Computed values

Crystal	Space group	experimental value	Method	Remark	Result
orthorhombic HgCd3S2Se2	Pmm2	-	r2SCAN meta-GGA	-	hole mass (harmonic mean over directions) 0.242 m_e
triclinic CuAgZnSiSTe3	P1	-	LAK	doubtful	hole mass (harmonic mean over directions) 0.326 m_e
tetragonal BiTaSe4	I41/a	-	GGA-PBEsol	-	hole mass (harmonic mean over directions) 0.455 m_e
Pb3Ge2Se2Te3	R3m	-	GGA-PBEsol	doubtful	hole mass (harmonic mean over directions) 0.095 m_e
tetragonal BaBiO2I	I4mm	-	r2SCAN+D4	-	hole mass (harmonic mean over directions) 1.719 m_e
monoclinic Pb3WO6	C2/m	-	OFR2	-	hole mass (harmonic mean over directions) 0.545 m_e
rhombohedral GaAlB3N5	R3m	-	DFT-LDA	-	hole mass (harmonic mean over directions) 0.981 m_e
triclinic GaAsS3Se	P1	-	MGGAC	-	hole mass (harmonic mean over directions) 1.045 m_e
As2OSe2	C2/m	-	r2SCAN+D3(BJ)	doubtful	hole mass (harmonic mean over directions) 0.631 m_e
triclinic MnScAlS2Se2	P1	-	BEEF-vdW	doubtful	hole mass (harmonic mean over directions) 1.968 m_e
IrRhP2S2	P21	-	r2SCAN-L	doubtful	hole mass (harmonic mean over directions) 0.671 m_e
trigonal SrGeV2O8	P-3	-	LDA+U	doubtful	hole mass (harmonic mean over directions) 2.784 m_e
tetragonal YScNb2O8	I-4	-	GGA-PBEsol	doubtful	hole mass (harmonic mean over directions) 1.832 m_e
rhombohedral Hf2PtNiGe2	R3m	-	SCAN+rVV10	-	hole mass (harmonic mean over directions) 0.542 m_e
hexagonal CuGaS2 (copper gallium sulfide)	P63/mmc	CuGaS2 (chalcopyrite, I-42d): hole mass 0.69 m_e	r2SCAN meta-GGA	-	hole mass (harmonic mean over directions) 0.644 m_e
monoclinic P4Se4Br3Cl	Cm	-	rVV10	-	hole mass (harmonic mean over directions) 0.782 m_e; shear modulus (Hill average) 11.67 GPa; Young's modulus (Hill average) 29.83 GPa; Poisson's ratio (Hill average) 0.278